Simulation summary

According to ωB97M-V//ωB97X-D3(BJ), gaseous RuI2(CO)4 (name: tetracarbonyldiiodoruthenium) has a Ru 4d share of the extra electron's orbital in the fragmented anion of 43 %, a C 2p share of the extra electron's orbital in the fragmented anion of 15 %, a I 5p share of the extra electron's orbital in the fragmented anion of 14 %, a C 2s share of the extra electron's orbital in the fragmented anion of 14 %, a O 2p share of the extra electron's orbital in the fragmented anion of 6 % and a share of the extra electron's orbital in the fragmented anion that lies outside the free atoms' occupied shells of 6 %.